## pyrite-type PdSe2, Cd_Pd center, 1 in 8
PET-MAD-S 1.6 (machine-learned potential) results
substitutional energy: -0.18 eV

## Al2ZnSe4 [I41/amd, no. 141], Te_Se center, 1 in 32
MACE-MPA-0 (machine-learned potential) results
substitutional energy: 0.95 eV